Computed values

formula  system  functional  remark  result
C11b MoSi$_2$ with Ru substituted on Mo sites at the (114)[1$\bar{1}$0] symmetric tilt grain boundary  1 solute atom per 0.81 nm²  RPBE  not checked against measurements  impurity segregation energy at the most favourable site with respect to a substitutional lattice site in bulk MoSi$_2$ (negative = exothermic) -1.00 eV
Ta replacing Si at the coincidence heterointerface of the tetragonal polymorph of MoSi$_2$, (110) face, and the Ti-terminated (111) face of TiN  areal solute density 1/0.71 nm⁻², commensurate 4:9 surface cells, θ = 0.1°, ε(TiN) = 0.9%, 0.6%  DFT-PBEsol  not checked against measurements; an idealized interface, with no sites tried inside the TiN  impurity segregation energy at the most favourable site with respect to a substitutional lattice site in bulk MoSi$_2$ (negative = exothermic) -1.17 eV
C substituting for Si at the coincidence interface of tetragonal MoSi$_2$(110) with O-terminated α-quartz SiO$_2$(0001)  substitutional solute on the Si sublattice at 1.8 Å from the interfacial plane, 1.59 nm² per solute, 9:7 supercell matching, rotation 19°, in-plane strain in SiO$_2$ of 4.4% and 4%  DFT (r2SCAN)  not checked against measurements; an idealized interface, with no sites tried inside the SiO2; the partner has distorted  energy change on moving the solute from a substitutional site in bulk MoSi$_2$ to the segregation site -1.38 eV
B-for-Si substitution at the commensurate interface of tetragonal MoSi$_2$(110) with two-layer graphene  0.71 nm² per solute atom, 4:13 coincidence of surface unit cells, 13.9° in-plane rotation, strain in graphene of 2.1% and 1.8%  RPBE+D4  not checked against measurements; an idealized interface, with no sites tried inside the graphene; the solute relaxes over 1 Å off that site  impurity segregation energy at the most favourable site with respect to a substitutional lattice site in bulk MoSi$_2$ (negative = exothermic) 0.00 eV
substitutional As on an Si site at the coincidence interface between tetragonal MoSi$_2$(110) and Ru(0001)  in place of silicon at 1.3 Å from the interface, solute coverage of one atom per 1.24 nm², 7 surface cells matched to 19, twisted by 4.2°, ruthenium under 1.6% and 1.3% strain  DFT (r2SCAN)  not checked against measurements; an idealized interface, with no sites tried inside the Ru  energy change on moving the solute from a substitutional site in bulk MoSi$_2$ to the segregation site -0.43 eV
Al substituted for Mo at the coincidence interface of tetragonal MoSi$_2$(110) and the Si-terminated 3C-SiC(111) surface  areal solute density 1/0.71 nm⁻², commensurate 4:9 surface cells, θ = 0.1°, ε(SiC) = -2%, -2.3%  DFT-PBEsol  not checked against measurements; an idealized interface, with no sites tried inside the SiC  impurity segregation energy at the most favourable site with respect to a substitutional lattice site in bulk MoSi$_2$ (negative = exothermic) -2.12 eV
substitutional Al on an Si site at the coincidence interface between tetragonal MoSi$_2$(110) and Ti(0001)  area per solute 0.71 nm², surface cell ratio 4:9, relative rotation 0.1°, residual Ti strain 2.8% / 2.5%  DFT (r2SCAN)  not checked against measurements; an idealized interface, with no sites tried inside the Ti; a lower structure may exist  impurity segregation energy at the most favourable site with respect to a substitutional lattice site in bulk MoSi$_2$ (negative = exothermic) 0.27 eV